DFT results

1. Hf3TiC4 (Cmce): DFT-r2SCAN density of states within about 0.4 eV of the Fermi level 0.208 states/eV per atom, energy of mixing from TiC and HfC in the P63/mmc structure 28.76 meV/atom
2. Co2Ga3Ti (Cmcm, No. 63): DFT-PBEsol volume 14 Å³ per atom
3. La2ZnCrO6 (R-3), (11-20) surface, 8.3 Å film: HSEsol electron affinity 4.3 eV
4. AsAuLa (P63/mmc, No. 194), Si_{As}, 1 in 8: DFT-r2SCAN density of states within about 0.4 eV of the Fermi level 0.609 states/eV per atom